Computed values

Task: estimate the rev-vdW-DF2 result for Ru(PhEt)(chd) adsorbed on Ru(0001) precovered with 1.3 PhEt per nm² (1.59 nm² cell, PhEt: ethylbenzene, chd: 1,3-cyclohexadiene).
Answer: q_ads (Bader) -0.28 e, adsorbate-induced work function change -0.40 eV and upper end of the adsorbate's harmonic vibrational spectrum 3074 1/cm

Task: estimate the r2SCAN+rVV10 result for dicobalt hexacarbonyl tert-butylacetylene adsorbed on Si(111), with one H on each top Si atom (adsorbed without dissociation, 0.87/nm²).
Answer: adsorbate net charge from Bader analysis -0.05 e and shift in the local vacuum level above the surface upon adsorption 0.22 eV

Q: What does rev-vdW-DF2 give for MoOI on O-precovered Mo(110) (10.7 O/nm²) (A = 1.12 nm²) (remark: the layer rearranges into a higher form than its reference, and a lower one may exist; the layer has a lower arrangement that the search missed)?
A: The q_ads (Bader) is -0.78 e, the adsorbate-induced work function change is -0.46 eV and the upper end of the adsorbate's harmonic vibrational spectrum is 534 1/cm.

Q: What does r2SCAN+rVV10 give for HfBr4 on non-crystalline SiO2 with 4.1 F per nm² (adsorbed without dissociation, 0.69/nm²) (remark: one small patch, and a learned potential made the glass; the surface is metastable, as it has a lower form)?
A: The adsorbate net charge from Bader analysis is 0.06 e and the shift in the local vacuum level above the surface upon adsorption is 0.02 eV.

Q: What does r2SCAN+rVV10 give for C2H2 adsorbed on bare α-Al2O3(0001) (coverage 0.73 per nm², intact) (remark: some Bader basins are ill defined)?
A: The adsorbate net charge from Bader analysis is -0.22 e.

Q: What does rev-vdW-DF2 give for N(ads) on tetragonal MoSi2(112), Si-terminated (remark: the surface itself rearranges)?
A: The q_ads (Bader) is -1.97 e, the Δφ on adsorption at 1.24 nm² per adsorbate is 0.04 eV and the upper end of the adsorbate's harmonic vibrational spectrum is 765 1/cm.

Q: What does rev-vdW-DF2 give for CCO adsorbed on Ir(111)?
A: The q_ads (Bader) is -0.31 e, the Δφ on adsorption at 1.03 nm² per adsorbate is -0.15 eV and the upper end of the adsorbate's harmonic vibrational spectrum is 2099 1/cm.

Q: What does rev-vdW-DF2 give for cyclic CCCH2CH2CHCHCH2CH adsorbed on the Rh(211) surface?
A: The q_ads (Bader) is -0.35 e, the Δφ on adsorption at 1.07 nm² per adsorbate is -0.91 eV and the upper end of the adsorbate's harmonic vibrational spectrum is 3044 1/cm.